Computed values

## HNiS₂ in Pmn2₁, no. 31
r²SCAN+rVV10 results
a: 3.289 Å
b: 7.207 Å
c-axis length: 4.841 Å
calculated density: 3.584 g/cm³
mean distance to the closest neighbouring atom: 1.789 Å

## InCo₂MnN in P4/mmm, no. 123, ε_[001] = +1.6%, uniaxial
PBEsol results
a: 3.823 Å
c-axis length: 3.861 Å
calculated density: 8.877 g/cm³
mean distance to the closest neighbouring atom: 2.074 Å
shortest N–neighbor distance in the first coordination shell: 1.911 Å
longest N–neighbour distance in the first coordination sphere: 1.930 Å